Crystal  Symmetry  Case  Theory  Remark  Result
amorphous Al2O3 between TaN(001) electrodes  -  Al atom (bonded to 5 O at 1.82 to 2.05 Å; 3.1 Å into the amorphous Al2O3 from the electrode's outer plane) in a stack  DFT (r2SCAN)  one small model of the interface; the stack has a lower, rebuilt form  Bader atomic charge Q_B(Al) in the electronic ground state 2.58 e; electron accumulation on the atom upon its core ionization, counted over bands within approx. 1 eV of the Fermi level 0.15
corundum (Al2O3)  -  N-Cu pair (N_O–Cu_i), charge 0, atom: Al with 5 O at 1.83 to 2.17 Å and 1 N at 1.85 Å, 1.9 Å from the defect  DFT (r2SCAN)  -  ground-state partial charge on aluminum from Bader analysis 2.50 e; shift in the QTAIM atomic charge of Al from its value in the defect-free crystal -0.02 e
AlN  -  S-Sc pair (S_N–Sc_Al), q = +1  DFT (r2SCAN)  -  Q_Al (Bader, single atom at r = 5.6 Å from the defect centre) 2.40 e
zinc-blende AlAs  F-43m  C on As's site next to a vacancy of As, charge 0, atom: Al with 1 C at 1.95 Å and 2 As at 2.46 Å, 1.9 Å from the defect  DFT (r2SCAN)  -  ground-state partial charge on aluminum from Bader analysis 1.98 e; shift in the QTAIM atomic charge of Al from its value in the defect-free crystal -0.01 e
bixbyite In2O3  Ia-3  Al-Mo pair (Al_In–Mo_In), charge +3, on the In site with 6 O at 2.18 Å and the In site with 6 O at 2.13 to 2.23 Å, atom: Al with 5 O at 1.85 to 1.97 Å, part of the defect  DFT (r2SCAN)  -  ground-state partial charge on aluminum from Bader analysis 2.51 e
amorphous HfO2 with 6.7 F atoms/nm²  -  Al atom (bonded to 2 C and Cl, and to O of the surface) of intact adsorbed AlMe2Cl, coverage 0.84 × 10¹⁴ cm⁻²  r2SCAN on r2SCAN+rVV10 geometries  one small patch, and a learned potential made the glass; the surface is metastable, as it has a lower form  Bader effective charge of aluminum in the ground state 2.32 e; Bader charge of Al with the core hole (hole charge included) 2.43 e; Bader electrons gained by the adsorbate upon core-hole creation (overestimates the charge transfer) 0.20
Si3N4(0001) (β phase, OH: 6.0 nm⁻², NH: 6.0 nm⁻²)  -  Al atom (bonded to O and 2 C, and to O of the surface) of intact adsorbed AlMe2(OiPr), coverage 0.67 × 10¹⁴ cm⁻²  r2SCAN on r2SCAN+rVV10 geometries  the surface is metastable, as it has a lower form  Bader effective charge of aluminum in the ground state 2.36 e; Bader charge of Al with the core hole (hole charge included) 2.56 e; Bader electrons gained by the adsorbate upon core-hole creation (overestimates the charge transfer) 0.15
rhombohedral AlLaO3  R-3c  N-vacancy pair (N_O–V_O), q = +1  DFT (r2SCAN)  -  Q_Al (Bader, single atom at r = 1.5 Å from the defect centre) 2.46 e; Q_O (Bader, single atom at r = 2.3 Å from the defect centre) -1.57 e; mean Bader charge per atom for 2 La atoms lying 2.3 Å from the defect center 2.10 e; Q_O (Bader, single atom at r = 2.4 Å from the defect centre) -1.56 e; mean Bader charge per atom for 2 O atoms lying 2.9 Å from the defect center -1.56 e; Q_Al (Bader, single atom at r = 3.0 Å from the defect centre) 2.51 e
hydroxylated hexagonal La2O3(0001), with 10.0 OH per nm²  -  Al atom (in CH3Al; bonded to C, and to 3 O of the surface) of the adsorbed product of the step O-H* + O-AlMe2* → (O)2AlMe* + CH4 (earlier: AlMe3 monomer binds at O-H and loses Me as CH4), coverage 0.83 per nm²  r2SCAN on r2SCAN+rVV10 geometries  one of several forms of this termination; the surface is metastable, as it has a lower form; the product may have lower forms  Bader effective charge of aluminum in the ground state 2.41 e
bare Si0.5Ge0.5(100), with buckled dimers (p(2×2))  -  Al atom (in C4H10AlO; bonded to O and C, and to Ge of the surface) of reacted AlMe2(OiPr) (split into C4H10AlO (on Ge and Si) and CH3 (on Si)), coverage 0.82 per nm²  r2SCAN on r2SCAN+rVV10 geometries  one random arrangement of the alloy; other products may be lower  Bader effective charge of aluminum in the ground state 2.14 e; Bader charge of Al with the core hole (hole charge included) 1.44 e; Bader electrons gained by the adsorbate upon core-hole creation (overestimates the charge transfer) 1.32
bare MgO (100) substrate  -  Al atom (bonded to 3 C, and to O of the surface) of intact adsorbed AlEt3, coverage 0.71 × 10¹⁴ cm⁻²  r2SCAN on r2SCAN+rVV10 geometries  -  Bader effective charge of aluminum in the ground state 2.31 e; Bader charge of Al with the core hole (hole charge included) 2.35 e; Bader electrons gained by the adsorbate upon core-hole creation (overestimates the charge transfer) 0.20
clean (110) surface of molybdenum  -  Al atom (in C2H6Al; bonded to 2 C, and to 3 Mo of the surface) of the adsorbed product of the step AlHMe2 → AlMe2* + H*, coverage 0.89 × 10¹⁴ cm⁻²  r2SCAN on r2SCAN+rVV10 geometries  the product may have lower forms  Bader effective charge of aluminum in the ground state 1.74 e; Bader charge of Al with the core hole (hole charge included) 0.86 e; Bader electrons gained by the adsorbate upon core-hole creation (overestimates the charge transfer) 1.60
clean (110) surface of copper  -  Al atom (in C2H6Al; bonded to 2 C, and to 5 Cu of the surface) of the adsorbed product of the step AlMe3 → AlMe2* + Me*, coverage 0.93 × 10¹⁴ cm⁻²  r2SCAN on r2SCAN+rVV10 geometries  the product may have lower forms  Bader effective charge of aluminum in the ground state 2.02 e; Bader charge of Al with the core hole (hole charge included) 1.15 e; Bader electrons gained by the adsorbate upon core-hole creation (overestimates the charge transfer) 1.59
GaAs(110) with one OH adsorbed at each top-layer Ga site and one H at each top-layer As site  -  Al atom (in C2H6Al; bonded to 2 C, and to 2 O of the surface) of the adsorbed product of the step O-H* + AlMe3 → O-AlMe2* + CH4, coverage 0.74 × 10¹⁴ cm⁻²  r2SCAN on r2SCAN+rVV10 geometries  the surface is metastable, as it has a lower form; the product may have lower forms  Bader effective charge of aluminum in the ground state 2.37 e; Bader charge of Al with the core hole (hole charge included) 2.58 e; Bader electrons gained by the adsorbate upon core-hole creation (overestimates the charge transfer) 0.27